## Lu2O3 in P-3m1, on the lattice of La2O3
DFT-PBE results
calculated smallest direct gap: 2.723 eV
experiment: unstrained Lu2O3 (Ia-3): band gap = 5.5 eV